| Formula | Symmetry | System | Functional | Remark | Result |
|---|---|---|---|---|---|
| ordered Hf0.5Zr0.5O2 | No. 7 | complex formed by Ta replacing Hf and interstitial O (Ta_Hf–O_i), polar orthorhombic phase, alternating Hf/Zr (001) layers, charge state -2, S = 1/2, approximately C1 symmetry | DD-PBE0 on HSE06 geometries | - | combined contribution of all hafnium atoms to the net spin magnetisation 0.04 electrons; combined contribution of all oxygen atoms to the net spin magnetisation 0.25 electrons; combined contribution of all tantalum atoms to the net spin magnetisation 0.67 electrons; combined contribution of all zirconium atoms to the net spin magnetisation 0.04 electrons |
| monoclinic hafnium oxide | No. 14 | complex formed by Ta replacing Hf and N at an interstitial site (Ta_Hf–N_i), +1 charge state, S = 1/2, symmetry close to C1 | DD-PBE0 on HSE06 geometries | this charge is never the stable one | combined contribution of all hafnium atoms to the net spin magnetisation 0.02 electrons; combined contribution of all nitrogen atoms to the net spin magnetisation 0.54 electrons; combined contribution of all oxygen atoms to the net spin magnetisation 0.46 electrons; combined contribution of all tantalum atoms to the net spin magnetisation -0.02 electrons |